At the PBE level, RuErSi (Pnma) shows a crystal density of 9.29 g/cm³, a decomposition energy ΔE_d (compound minus competing phases) of -29 meV atom⁻¹ and a DOS at E_F of 0.77 per eV per atom. At the r2SCAN+rVV10 level, BiRbO3 (Cmmm) shows a crystal density of 7.27 g/cm³, a decomposition energy ΔE_d (compound minus competing phases) of 49 meV atom⁻¹, a cohesive energy of 3.65 eV/atom and a DOS at E_F of 0.18 per eV per atom. According to r2SCAN, YEuClF4 (P4/nmm) has a crystal density of 4.78 g/cm³, a decomposition energy ΔE_d (compound minus competing phases) of 58 meV atom⁻¹ and a cohesive energy of 5.59 eV/atom. At the r2SCAN level, HfSeS (R3m) shows a crystal density of 6.27 g/cm³ and a decomposition energy ΔE_d (compound minus competing phases) of 5 meV atom⁻¹.